monoclinic Y$_6$As$_3$TeS$_2$ in #12, neutral As vacancy (site 1 of 2), 36 atoms per supercell by DFT-PBEsol (remark: doubtful: it relaxed to a cell whose proportions differ from the given one's by over 8%) -> density of states within about 0.4 eV of the Fermi level 0.378 states/eV per atom
orthorhombic Mg-Ir compound Mg$_6$Ir in #63, neutral Ir vacancy, Ir-rich case, periodic cell with 42 atoms by DFT (r2SCAN) -> defect formation energy 2.06 eV